Ru2Ge in Fm-3m by LDA => heat of formation 0.3 eV atom⁻¹
ordered Sn0.8Ge0.2Se0.2Te0.8 in R3m, rhombohedral by HSE06 => heat of formation -0.2 eV atom⁻¹